## Cu12Si3S8 (Fm-3m, No. 225), element: Si
an NMR calculation (GIPAW in PBEsol, calibrated on measured shifts) results
mean shift of ²⁹Si: -196 ppm

## Cu4Si5S8 (I-4m2), element: Si
an NMR calculation (GIPAW in r²SCAN-L, calibrated on measured shifts) results
mean shift of ²⁹Si: -13 ppm